| Crystal | Symmetry | Case | Method | Remark | Result |
|---|---|---|---|---|---|
| a-InGaZnO (In:Ga:Zn = 3:1:2) | - | O atom (bonded to 2 In and 1 Ga; to 2 In, 1 Ga and 1 Zn without the defect; 3.48 Å from the defect) at an O vacancy (charge +2; the missing O was bonded to 1 In, 1 Ga and 2 Zn; nearest metals Zn at 2.0 Å, Zn at 2.3 Å, In at 2.6 Å, Ga at 2.6 Å and In at 3.3 Å) | HSE06 on r²SCAN geometries | such values missed their lab check; a learned potential made the glass | ¹⁷O NMR quadrupolar coupling parameter C_Q 5.20 MHz |
| transition state of the gas-phase ligand exchange Al(CH3)2Cl + SiH3N(CH3)2 → Al(N(CH3)2)(CH3)Cl + SiH3CH3 | - | along the singlet reaction coordinate | ωB97X-D3(BJ) | - | length of the breaking Al–C bond 2.13 angstrom; order of the breaking aluminum-carbon bond from Mayer analysis 0.57; length of the breaking Si–N bond 1.97 angstrom; order of the breaking silicon-nitrogen bond from Mayer analysis 0.61; bond-forming Al···N distance 1.88 angstrom; Mayer bond order (MBO) of the Al–N bond being formed 0.69 |
| CH3CH2CH3 on the mixed aluminum/rhodium-terminated RhAl (110) surface | - | - | rev-vdW-DF2 | this method missed its lab check on binding energies | Gibbs free energy change on adsorption (harmonic) at 200 °C and 10 Pa 0.70 eV; Gibbs free energy change on adsorption (harmonic) at 300 °C and 10 Pa 0.92 eV; Gibbs free energy change on adsorption (harmonic) at 400 °C and 10 Pa 1.13 eV |
| clean monoclinic HfO2(-111) surface | - | one impact of a neutral 50 eV Ar atom, incident along the normal, aimed at a point 0.1 Å from the middle of the widest gap between the top atoms, on a line that passes 0.30 Å from O 2.0 Å below the top and 1.78 Å from Hf 1.5 Å below the top, slab at 0 K | r²SCAN molecular dynamics | one trajectory, not a mean | largest depth attained by Ar along the inward normal from the uppermost host atom (negative above it) 3.01 angstrom; nearest approach of the impinging particle to any hafnium atom 1.86 angstrom; nearest approach of the impinging particle to any oxygen atom 1.42 angstrom; maximum recoil energy E_r,max of O slab atoms 15.14 eV; maximum recoil energy E_r,max of Hf slab atoms 6.63 eV |
| Sn2Li7 | No. 65 | r²SCAN meta-GGA geometry, axes labelled b, a, c from longest to shortest | LAK + Boltzmann transport with a constant mean free path | not checked against measurements | three-axis average of the transverse orbital MR at a field-mean free path product of 100 T nm 2.1 %; three-axis average of the transverse orbital MR at a field-mean free path product of 1000 T nm 58 %; longitudinal orbital magnetoresistance Δρ/ρ at Bℓ = 100 T nm, averaged over three axes 0.66 %; longitudinal orbital magnetoresistance Δρ/ρ at Bℓ = 1000 T nm, averaged over three axes 19 % |
| Ti(N(CH3)2)3 adsorbed on Si-terminated TiSi(210) (axes b < c < a) | - | - | r²SCAN+rVV10//rev-vdW-DF2 | the same calculation in rev-vdW-DF2 missed its lab check | formation energy ΔE_f with respect to solid titanium and gaseous CH4, NH3 and H2 2.43 eV |
| a-InGaZnO (In:Ga:Zn = 2:2:1) | - | O atom (of a hydroxyl; neighbours Zn at 2.05 Å (which has 4 O), In at 2.21 Å (5 O), Zn at 2.21 Å (5 O); H at 0.986 Å; 0.99 Å from the defect) at interstitial H (charge -1; as a hydroxyl; nearest metals Zn at 2.5 Å, In at 2.7 Å, In at 2.8 Å, Ga at 2.9 Å and Zn at 2.9 Å) | LAK on r²SCAN geometries | such values missed their lab check; a learned potential made the glass; it may ionize in a larger cell; metals trap two of the electrons, and in HSE06 such forms are almost never as stable as charge +1; includes a lasting rearrangement of the glass | ¹⁷O NMR quadrupolar coupling parameter C_Q -5.67 MHz; η (EFG) 0.62 |
| the aqueous equilibrium [Co(H2O)6]³⁺ + C2H3O2⁻ ⇌ [Co(C2H3O2)(H2O)5]²⁺ + H2O | - | ligand, in any protonation state: acetate | ωB97M-V/C-PCM//B3LYP-D4 with no outer waters | the same calculation in ωB97M-V/SMD missed its lab check | log₁₀ K_bind (25 °C) 28.6 |
| amorphous Al2O3 with 7.2 OH per nm² | - | bis(ethylbenzene)molybdenum adsorbed on a full inhibitor layer of aniline (bound by aniline + OH* → C6H6N* + H2O; 4.5 per nm²), less one molecule per cell,, 1.11 nm² cell | transition-state theory on optB88-vdW//r²SCAN+rVV10 | not checked against measurements; one patch of a glass that a learned potential made; the slab has a lower form; with estimated vibrations | Arrhenius activation energy of molecular desorption at 250 °C 1.05 eV; log10 of the rate constant for non-dissociative desorption in s⁻¹ at 150 °C 5.9; log10 of the rate constant for non-dissociative desorption in s⁻¹ at 250 °C 8.3; log10 of the rate constant for non-dissociative desorption in s⁻¹ at 350 °C 9.9 |
| α-cristobalite SiO2(101) with 4.9 single silanols per nm² | - | ordered monolayer of the silanetriol C12H12O3Si (O-H* + R-Si(OH)3 → O-Si(OH)2R* + H2O, R = biphenyl-4-yl), 4.9 molecules per nm², 2 per cell | optB88-vdW on rev-vdW-DF2 geometries | not checked against measurements; the silanes aren't cross-linked; includes a rearrangement of the surface | energy of reaction per attached molecule starting from the unfunctionalised substrate and the gas (negative if downhill) -1.46 eV |
| solid Sn(C5H10NS2)2(tBu)2 (C5H10NS2 has SMILES CC(C)N(C)C(=S)[S-]) | - | molecular crystal, sp. gr. P2/c, Z(primitive) = 2 | r²SCAN-D4//rev-vdW-DF2 | the same calculation in rev-vdW-DF2 missed its lab check on differences between like compounds | static-lattice sublimation energy 150.1 kJ mol⁻¹; enthalpy of sublimation at 298 K, estimated as the static sublimation energy minus 2RT 145.1 kJ mol⁻¹; D4 dispersion correction to the static sublimation energy 100.8 kJ mol⁻¹ |
| wurtzite GaN with 25% Zn and 25% Zr on the cation sublattice | - | σ = 0, single SQS configuration, Ga24Zn12Zr12N48 | PBEsol | not checked against measurements | longitudinal wave velocity along the c axis at constant electric displacement 6.17 km/s |
| thermal ALD of Ni2Si on Ni-terminated δ-Ni2Si(100) (axes b < a < c) from Ni(dmap)2, then Si2Cl6, then H2 | - | doses: 10 Pa for 2 s then 100 Pa for 10 s then 100 Pa for 10 s, with 5 s purges, dmap: 1-dimethylamino-2-propoxide | a mean-field microkinetic model on optB88-vdW//rev-vdW-DF2 (worse than guessing on published processes) | this model missed its lab check; growth from the precursor alone may be false; the model has no sink for the precursor's carbon, so any that stays limits growth; some by-products' volatility is assumed; self-limited growth, off the film's composition | net growth per cycle (GPC) of Ni at 200 °C 10 atoms/nm²; net growth per cycle (GPC) of Si at 200 °C 0.84 atoms/nm²; net growth per cycle (GPC) of Ni at 300 °C 13 atoms/nm²; net growth per cycle (GPC) of Si at 300 °C 2.2 atoms/nm² |
| wurtzite BeO | No. 186 | As substituting for O, direction-averaged, q = -1, n_def = 1e20 cm⁻³, carrier-phonon scattering not included | HSE06 (partly with r²SCAN force constants) + T-matrix and Boltzmann transport | the same calculation in r2SCAN missed its lab check on dopants that give free carriers; the defect's scattering is probably a little low; the change in the bonds probably reaches beyond the atoms calculated | thermal conductivity (lattice part, 200 K) 180 W/m-K; thermal conductivity (lattice part, 400 K) 119 W/m-K; thermal conductivity (lattice part, 600 K) 90.2 W/m-K |
| Ti–Tl pair (neutral atoms, isolated) | - | lowest state found, E(AB) − E(A) − E(B) | scalar-relativistic CCSD(T) | not checked against measurements; lacks spin-orbit coupling, which matters here | interaction potential at an internuclear distance of 1.1 Å 121.1 eV; interaction potential at an internuclear distance of 1.2 Å 81.52 eV; interaction potential at an internuclear distance of 1.3 Å 55.40 eV; interaction potential at an internuclear distance of 1.4 Å 37.95 eV; interaction potential at an internuclear distance of 1.5 Å 26.13 eV; interaction potential at an internuclear distance of 1.6 Å 18.06 eV |
| zircon (ZrSiO4) | - | Zr vacancy, charge +1, spin 1/2, about C1 symmetry, nucleus: O with 1 Si at 1.60 Å and 2 Zr at 2.15 to 2.30 Å, 2.76 Å from the atom with the most spin | DD-PBE0 on HSE06 geometries | the state is in doubt | ¹⁷O hyperfine coupling (A_xx + A_yy + A_zz)/3 -1.23 MHz; A_dip(¹⁷O) (A∥ = A_iso + 2A_dip) -4.18 MHz; e²qQ/h for ¹⁷O -2.81 MHz; Voronoi atomic spin population ρ 0.021 electrons |